0.50 ML O/W(110) in the (2×1) phase (3-fold hollow sites), reaction [C4H9S]* + HfCl4 → Cl* + [C4H9S]HfCl3 at a full inhibitor layer of butanethiol (bound by BuSH → C4H9S* + ½ H2; 5.3 per nm²), supercell area 1.70 nm², p_gas = 10 Pa / transition-state theory on optB88-vdW//r²SCAN+rVV10 (remark: not checked against measurements; from a constrained structure, not a true saddle; the final products' energy is unknown; with estimated vibrations) / log10 of net reaction events per site per second at 150 °C, disregarding competing reactions: -42.6 / log10 of net reaction events per site per second at 250 °C, disregarding competing reactions: -34.5 / log10 of net reaction events per site per second at 350 °C, disregarding competing reactions: -29.0
OH-terminated amorphous SiO2 (4.1 OH nm⁻²), reaction O-H* + AlH3(NMe3) → O-AlH2(NMe3)* + H2 (AlH3(NMe3) = trihydrido(trimethylamine)aluminium), supercell area 1.45 nm², p_gas = 10 Pa / transition-state theory on optB88-vdW//r²SCAN+rVV10 (remark: r2SCAN+rVV10 missed its lab check on sticking probabilities; one patch of a glass that a learned potential made; the slab has a lower form) / log10 of net reaction events per site per second at 150 °C, disregarding competing reactions: 4.4 / log10 of net reaction events per site per second at 250 °C, disregarding competing reactions: 4.4 / log10 of net reaction events per site per second at 350 °C, disregarding competing reactions: 4.3 / log10 of net reaction events per site per second at 450 °C, disregarding competing reactions: 4.3
bare (110) face of molybdenum, reaction Mo(CO)6 → Mo(CO)5* + CO* at a full inhibitor layer of butanethiol (bound by BuSH → C4H9S* + ½ H2; 5.9 per nm²), less one molecule per cell,, supercell area 1.54 nm², p_gas = 10 Pa / transition-state theory on optB88-vdW//r²SCAN+rVV10 (remark: not checked against measurements; from a constrained structure, not a true saddle; the inhibitors move aside, over an unknown barrier; the top may be a constrained point on the way into the layer; the top of the way in, as none of the reaction's own was located; with estimated vibrations) / log10 of net reaction events per site per second at 150 °C, disregarding competing reactions: -13.9 / log10 of net reaction events per site per second at 250 °C, disregarding competing reactions: -11.3 / log10 of net reaction events per site per second at 350 °C, disregarding competing reactions: -9.5
non-crystalline RuO2 skin on Ru(0001) carrying 3.8 OH groups per nm² (native oxide of ruthenium, modelled), reaction Hf(NEtMe)4 → C12H31HfN4* + H* (by C-H scission; Hf(NEtMe)4 = tetrakis(ethylmethylamido)hafnium), supercell area 1.57 nm², p_gas = 10 Pa / transition-state theory on rev-vdW-DF2//r²SCAN+rVV10 (remark: this method missed its lab check on sticking probabilities; a lower, reacted state exists; a structure isn't fully relaxed; includes a change of the surface's moments; includes a rearrangement of the surface; its electronic state is in doubt; one patch of a glass that a learned potential made; the product can fall back, so it assumes a further step that takes 1 s) / log10 of net reaction events per site per second at 150 °C, disregarding competing reactions: 1.5 / log10 of net reaction events per site per second at 250 °C, disregarding competing reactions: 1.0 / log10 of net reaction events per site per second at 350 °C, disregarding competing reactions: -1.7 / log10 of net reaction events per site per second at 450 °C, disregarding competing reactions: -4.0
bare (0001) face of ruthenium, reaction RuO4 → RuO3* + O* at a full inhibitor layer of benzenethiol (bound by PhSH → C6H5S* + ½ H2; 1.9 per nm²), supercell area 1.57 nm², p_gas = 10 Pa / transition-state theory on r²SCAN+rVV10 (remark: not checked against measurements; an unconfirmed saddle; the inhibitors move aside, over an unknown barrier; with estimated vibrations) / log10 of net reaction events per site per second at 150 °C, disregarding competing reactions: 4.3 / log10 of net reaction events per site per second at 250 °C, disregarding competing reactions: 4.3 / log10 of net reaction events per site per second at 350 °C, disregarding competing reactions: 4.2
Si(100)-(2×1), with one NH2 and one H on each dimer, and every NH2 on the same side of the row, reaction [C4H9S]* + MoO2Cl2 → Cl* + [C4H9S]MoO2Cl at a full inhibitor layer of butanethiol (bound by BuSH + NH2* → C4H9S* + NH3; 3.4 per nm²), 1.18 nm² cell, gas at 10 Pa / transition-state theory on rev-vdW-DF2//r²SCAN+rVV10 (remark: not checked against measurements; an unconfirmed saddle; with estimated vibrations) / log10 of net reaction events per site per second at 250 °C, disregarding competing reactions: -11.1 / log10 of net reaction events per site per second at 400 °C, disregarding competing reactions: -9.1 / log10 of net reaction events per site per second at 550 °C, disregarding competing reactions: -7.8
germanium (100) surface, 2×1 dimer reconstruction, with one hydrogen atom on each dimer atom, reaction Ge-H* + MoOCl4 → Ge-MoOCl3* + HCl, supercell area 1.28 nm², p_gas = 10 Pa / transition-state theory on r²SCAN+rVV10 (remark: this method missed its lab check on sticking probabilities; an electron probably moves on adsorption; the path was followed in a higher electronic state; with estimated vibrations) / log10 of net reaction events per site per second at 150 °C, disregarding competing reactions: -0.7 / log10 of net reaction events per site per second at 250 °C, disregarding competing reactions: -0.6 / log10 of net reaction events per site per second at 350 °C, disregarding competing reactions: -0.5 / log10 of net reaction events per site per second at 450 °C, disregarding competing reactions: -0.4
OH-terminated amorphous HfO2 (6.7 OH nm⁻²), reaction [C4H9S]* + InMe3 → Me* + [C4H9S]InMe2 (InMe3 = trimethylindium) at a full inhibitor layer of butanethiol (bound by BuSH + OH* → C4H9S* + H2O; 3.3 per nm²), less one molecule per cell,, supercell area 1.19 nm², p_gas = 10 Pa / transition-state theory on HSE06-D3(BJ)//r²SCAN+rVV10 (remark: not checked against measurements; no saddle was found; one patch of a glass that a learned potential made; the products lie above the transition state; with estimated vibrations) / log10 of net reaction events per site per second at 150 °C, disregarding competing reactions: -17.4 / log10 of net reaction events per site per second at 250 °C, disregarding competing reactions: -13.0 / log10 of net reaction events per site per second at 350 °C, disregarding competing reactions: -10.0